Computed values

1. tetragonal Al₂Ru (I4/mmm), +1% uniaxial strain parallel to [001]: r2SCAN a-axis length 3.113 Å, lattice constant c 8.523 Å, crystallographic density D_x 6.233 g/cm3, mean NN distance 2.583 Å, minimum first-shell distance around Al 2.583 Å, distance from aluminum to the furthest atom in its first coordination sphere 3.113 Å [expt.: unstrained Al2Ru (Fddd): density = 6.206 g/cm³ (X-ray)]